Calculated properties

K2NiF4-type Ca2GeO4 (I4/mmm) (+1.5% biaxial strain in the (100) plane) was studied in DD-RSH-CAM, where its photon energy at which the absorption coefficient reaches 10 μm⁻¹ equals 7.512 eV, its R at 589 nm equals 7.833 %, its index of refraction n for 589 nm light equals 1.777, its extinction coefficient at 589 nm equals 0.000, its index of refraction n for 193 nm light equals 2.014 and its extinction coefficient at 193 nm equals 0.000. Within SevenNet-0 (machine-learned potential), rhombohedral TiBi₂SrO₆ (R3, rhombohedral) is found to have an atomic volume of 15.4 Å³ per atom. trigonal Sn₂VTiS₈ (P3̄m1, trigonal) was studied in rVV10, where its N(E) within ~0.4 eV of EF equals 0.315 states/eV per atom, its spin polarization ratio near the Fermi energy equals 60.85 % and its largest local magnetic moment (spin contribution) equals 1.146 μ_B. monoclinic ZrSeTe (P2/m, monoclinic) was studied in vdW-DF2 (remark: doubtful: it includes the strain energy of another functional's geometry), where its ΔE vs. C2/m order equals 8.051 meV/atom. ZrSn2S2Se4 (Cm) (at 4 GPa) was studied in HSE06+D3, where its calculated minimum vertical band gap equals 1.301 eV. Within MACE-MPA-0 (machine-learned potential), MgHgSn2O6 (R3) is found to have a heat of formation of -1.72 eV atom⁻¹. Within PBEsol+SOC, CuPt-ordered GaP₀.₅As₀.₅ (at 2 GPa) is found to have a hole conductivity effective mass (directional harmonic mean) of 0.148 m0. orthorhombic BiCr₂IrO₈ (Cmmm, orthorhombic) was studied in MACE-MPA-0 (machine-learned potential) (remark: without LO-TO splitting), where its top zone-centre optical mode equals 704 cm^-1. trigonal WZrSrO₆ (P312, trigonal) was studied in DD-r2SCANH, where its calculated minimum vertical band gap equals 6.062 eV. Within DFT-r2SCAN, tetragonal Nb₆Co (I4/mmm, tetragonal) (-0.75% uniaxial strain along [001]) is found to have an atomic volume of 16.8 Å³ per atom. AuInS2 (P42/m) was studied in mBJ, where its effective mass of electrons equals 2.01 m0. Pt2Zn (P63/mmc) was studied in DFT-HSE06, where its atomic volume equals 14.8 Å³ per atom. Within AM05, hexagonal Fe₃W₂Si (P6₃/mmc, hexagonal) (spins parallel) is found to have a largest local magnetic moment (spin contribution) of 1.397 μ_B. cubic BaKP (F4̄3m, cubic) was studied in DFT (LDA) (remark: without LO-TO splitting), where its top zone-centre optical mode equals 198 cm^-1. tetragonal Pt₂MnSc (P4/mmm, tetragonal) (-1.2% biaxial strain in the (001) plane) was studied in TM, where its net spin moment equals 0.97 Bohr magnetons per atom. Within DFT (LDA), rhombohedral CsSbTe₂ (R3m, rhombohedral) (+3.6% shear strain between [0001] and [11-20]) is found to have a calculated bandgap of 0.58 eV.